TiSn3S7Se (R3m), +2% uniaxial strain along [0001]; WC; effective mass of electrons: 0.63 m0